the gas-phase dissociation IrCp(thf) → IrCp + THF, thf: tetrahydrofuran; ωB97M-V//ωB97X-D3(BJ) (remark: not checked against measurements; a ground state's spin is unsure); dissociation energy at 0 K: 1.21 eV
gas-phase ZnH(CF₃) fragmentation yielding ZnH and CF₃; ωB97M-V//ωB97X-D3(BJ) (remark: not checked against measurements); dissociation energy at 0 K: 3.22 eV